DFT results

r2SCAN gives CrB-type yttrium monosilicide a density of 4.47 g/cm³ and a states at Fermi level of 0.47 per eV per atom. As measured, YSi (Cmcm) has a density of 4.515 g/cm³ (X-ray).
r2SCAN predicts that Ba1 Mn2 O5 Tb1 (space group P4/mmm) has a density of 6.96 g/cm³, an energy above competing phases of -48 meV/atom and a states at Fermi level of 0.08 per eV per atom.
r2SCAN gives Ca2PdH4 (space group I4mm) a density of 3.59 g/cm³, a cohesive energy of 3.01 eV/atom and a states at Fermi level of 0.346 per eV per atom.
vdW-DF-cx gives Ba1 Cd1 S1 Te1 (space group Cmc21) a density of 5.60 g/cm³.
r2SCAN gives Hf2 Ni1 Si3 W3 (space group Amm2) a density of 12.83 g/cm³, a cohesive energy of 6.65 eV/atom and a states at Fermi level of 0.322 per eV per atom.
r2SCAN gives Lu3SiC (space group Pm-3m) a density of 9.45 g/cm³, an energy above competing phases of 49 meV/atom, a cohesive energy of 5.66 eV/atom and a states at Fermi level of 0.39 per eV per atom.
r2SCAN+rVV10 predicts that Ba3 Si4 (space group Immm) has a density of 4.42 g/cm³, an energy above competing phases of 7 meV/atom, a cohesive energy of 4.23 eV/atom and a states at Fermi level of 0.55 per eV per atom.
r2SCAN gives RbLaMo2O8 (space group P4/nnc) a density of 4.59 g/cm³, an energy above competing phases of -27 meV/atom and a cohesive energy of 5.86 eV/atom.